Calculations on As substituting for Si (next to 5 Si, 1 Ta and 4 W) in TaW3Si8 in Fmmm (1 in 16) with PET-OMat-S (machine-learned potential) yield a substitutional energy of 0.92 eV.
With DFT (PBE), we obtain for the (11-20) surface of ferroelectric LiNbO3 in R3c (10.3 Å film) an E_vac − E_VBM of 7.04 eV.
Calculations on the (0001) surface of CO2 in P3121 (6.1 Å film) with DFT (PBEsol) yield a mean NN distance of 1.316 angstrom, a slab thickness d between the centres of the outermost atoms of 6.070 angstrom and a min. internuclear distance of 1.184 angstrom.
With PBEsol+D3(BJ), we obtain for MgZn2S2Se in P3m1 an electron effective mass m* of 0.16 m_e.
In experiments on AlAs (zincblende, F-43m), the density is 3.7 g/cm³ (298 K). With DFT (PBE), we obtain for wurtzite AlAs in P63mc a cell length a of 4.044 angstrom, a c of 6.648 angstrom, a ρ of 3.594 g/cm³, a mean NN distance of 2.479 angstrom and a min. internuclear distance of 2.479 angstrom.
With HSE06@PBE, we obtain for a sheet of CdZnCl4 in C2/m (3 layers) an electron affinity χ of 3.60 eV.
When SZn (phase not stated) is measured, the ionisation energy is 7.5 eV. Calculations on a (112̄0) slab of 9R-SZn (5.6 Å thin film) with HSE06+D3(BJ) yield an E_vac − E_VBM of 6.82 eV.
Calculations on an isolated sheet of ClY in R3̄m (1L nanosheet) with vdW-DF-cx yield a DOS within ~0.2 eV of E_F of 1.802 states/eV per atom.